Computed values

| Compound | System | Theory | Remark | Shortest interatomic distance from Ca [angstrom] |
|---|---|---|---|---|
| additional calcium atom in the amorphous Zn2SiO4 matrix | charge +2, mean over cells' lowest sites | r2SCAN | this method missed its lab check; a learned potential made the glass | 2.29 |